First-principles data

Rh7Co (Fm-3m, no. 225) was studied in hybrid DFT (HSE06) (remark: not the ground state; without LO-TO splitting), where its highest Γ-point phonon frequency equals 252 cm^-1.
Within SevenNet-0 (machine-learned potential), NbNi8 (I4/mmm, no. 139) (remark: without LO-TO splitting) is found to have a highest Γ-point phonon frequency of 268 cm^-1.
Within MACE-MPA-0 (machine-learned potential), Lu4AlSiNO8 (P21/c) (remark: without LO-TO splitting) is found to have a highest Γ-point phonon frequency of 1012 cm^-1.
BaIrSn (P4/nmm, no. 129) was studied in PET-MAD-S 1.6 (machine-learned potential) (remark: without LO-TO splitting), where its highest Γ-point phonon frequency equals 174 cm^-1.